First-principles data

DFT-PBE run on trigonal magnesium zinc selenide MgZnSe2 in P3m1 finished: harmonic mean of the directional hole effective masses = 0.353 m₀
rSCAN run on cubic lithium arsenide Li3As in Fm-3m finished: harmonic mean of the directional hole effective masses = 0.363 m₀
GLLB-SC run on trigonal scandium aluminum nitride ScAl2N3 in P3m1 (remark: doubtful) finished: harmonic mean of the directional hole effective masses = 1.586 m₀
PBE+D3(BJ) run on ZnSiN2 in P3m1, +2% biaxial strain in the (0001) plane, other dimensions held finished: harmonic mean of the directional hole effective masses = 0.641 m₀, strain energy = 10.91 meV per atom, mean in-plane stress σ∥ (positive = tensile) = 7.930 GPa
r2SCAN+rVV10 run on rock-salt CaS in Fm-3m, -1% uniaxial strain along [001] finished: harmonic mean of the directional hole effective masses = 0.512 m₀, strain energy = 0.947 meV per atom, uniaxial stress σ (positive in tension) = -1.460 GPa
DFT-PBEsol run on trigonal Al2PAs in P3m1, +1.2% biaxial strain in the (11-20) plane finished: harmonic mean of the directional hole effective masses = 0.316 m₀, strain energy = 2.970 meV per atom, mean in-plane stress σ∥ (positive = tensile) = 1.871 GPa
DFT-PBE run on alpha-NaCoO2 (remark: doubtful) finished: harmonic mean of the directional hole effective masses = 4.381 m₀
DFT-PBEsol run on wurtzite ZnO in P63mc, +2% biaxial strain in the (0001) plane finished: harmonic mean of the directional hole effective masses = 0.400 m₀, Voigt–Reuss–Hill shear modulus = 40.78 GPa, E_VRH = 111.1 GPa, C11 = 197.7 GPa, C12 = 115.8 GPa; vs expt.: unstrained ZnO (P63mc): Young's modulus = 125 GPa (ceramic, approximate, extrapolated to zero porosity, ultrasonic velocity), C11 = 209.7 GPa (single crystal); unstrained ZnO (wurtzite, P63mc): hole mass = 0.59 m_e (single value), shear modulus = 45 GPa; unstrained ZnO (zincite, P63mc): C12 = 121.1 GPa (single crystal, 298 K)
DFT-PBEsol run on B3 BeS, +2.4% uniaxial strain along [111] finished: harmonic mean of the directional hole effective masses = 0.459 m₀, strain energy = 4.491 meV per atom, uniaxial stress σ (positive in tension) = 4.436 GPa
DFT-PBE run on hexagonal Li3P finished: harmonic mean of the directional hole effective masses = 0.641 m₀
SCAN run on KSe3Br in R3m (remark: doubtful) finished: harmonic mean of the directional hole effective masses = 2.096 m₀
DFT-PBE run on cubic K3IO in Pm-3m finished: harmonic mean of the directional hole effective masses = 1.308 m₀